Calculated properties

compound & space group & system & theory & remark & result \\
\hline
TiTaPt6 & P4/mmm & - & DFT (r2SCAN) & - & field gradient Vzz (Ta) -0.59 ×10²¹ V/m² \\
melt-quenched amorphous Zr-Al-Si-Cu (28 at.% Al, 21 at.% Si and 9 at.% Cu, balance Zr) & - & - & DFT (r2SCAN) & a learned potential made the glass; the density missed its lab check & mean coordination by solid-angle shells 11.810; mean bond length by solid-angle shells 2.936 Å \\
TiV2Rh & F-43m & - & DFT (r2SCAN) & - & spin wave stiffness 2340 meV Å²; exchange stiffness 13 pJ/m \\
PaCs$_6$O$_6$ & No. 148 & - & hybrid DFT (HSE06) & - & sizes of the largest moments within atomic spheres (O) 0.36 μB \\
AuNiS$_2$ & No. 194 & - & r2SCAN+SOC & - & magnetic anisotropy constant -0.57 MJ/m³; magnetic anisotropy energy -0.25 meV per magnetic atom \\
SrSn4Te5 & Immm & electrons & r2SCAN+SOC & The undoped crystal's own electrons and holes change the coefficient by 10 μV/K or more up to 10¹⁸ per cm³ at 600 K and up to 10¹⁹ at 900 K, and the second set's often at heavier doping and lower temperature too. Those values hang on the gap, and on giving electrons and holes the same relaxation time. r2SCAN usually makes a gap too narrow. HSE06 gives these bands a gap of 0.48 eV & highest power factor over relaxation time (300 K) 17 ×10¹⁰ W/(m K² s); highest power factor over relaxation time (900 K) 140 ×10¹⁰ W/(m K² s) \\
B20-type RhGe & - & - & DFT (r2SCAN) & - & lowest plasmon 20.00 eV \\
Cd(0001) on CaO(001) (rock salt structure) & - & - & r2SCAN+rVV10 & - & spacing 3.06 Å \\
La4IrZn3 & P4/mmm & - & DFT (r2SCAN) & - & magnetic moment 0.00 μB/atom \\
AuCoS$_2$ & No. 194 & holes & r2SCAN+SOC & The undoped crystal's own electrons and holes change the coefficient by 10 μV/K or more up to 10¹⁹ per cm³ at 600 K and up to 10²⁰ at 900 K, and the second set's often at heavier doping and lower temperature too. Those values, of which some even have their sign reversed, hang on the gap, and on giving electrons and holes the same relaxation time. r2SCAN usually makes a gap too narrow. HSE06 gives these bands a gap of 1.17 eV & Seebeck coefficient at 600 K (doping 1e+18 per cm³) -88 μV/K; Seebeck coefficient at 600 K (doping 1e+21 per cm³) 93 μV/K \\
CuNi$_2$Sr & No. 166 & - & r2SCAN+SOC & - & orbital moments (spins along c, Ni) 0.024 μB; orbital moments (spins along a, Ni) 0.014 μB \\
AuNiAgO$_4$ & No. 74 & - & r2SCAN+U & - & field gradient's asymmetry (Ag) 0.40 \\